Simulation summary

* CuCd$_2$AlS$_4$ [I$\bar{4}$]: HSE calculated band gap 2.22 eV
* ordered Sc$_{0.5}$In$_{0.5}$N [Pna2$_1$]: an independent-particle absorption spectrum (r2SCAN, shifted to HSE06's gap) calculated height of the onset of absorption above the band gap 0.46 eV, birefringence at 589 nm 0.049, refractive index at 589 nm 2.49
* Co$_3$Al$_3$Si$_4$ [Im$\bar{3}$m]: r²SCAN density 4.73 g/cm³, energy above competing phases 41 meV/atom, cohesive energy 4.71 eV/atom, states at Fermi level 0.27 per eV per atom
* OsSbTe [P21/c], (010) surface: r2SCAN+rVV10 ionization energy 4.79 eV
* Li$_2$GeTe$_3$ [Cmc2$_1$]: r2SCAN+rVV10 net moment 0.00 μB/atom
* InZr$_3$N$_2$ [P6$_3$/mmc]: r²SCAN width of the hyperbolic range of photon energy 0.00 eV, chroma C* 4, lightness L* 81.5, redness a* 3, yellowness b* 3, least plasma energy over polarisations 2.64 eV
* ZnAs$_2$ [P2$_1$/c]: r2SCAN+rVV10 net moment 0.00 μB/atom
* CuHg$_2$AlTe$_4$ [I$\bar{4}$]: HSE calculated band gap 1.02 eV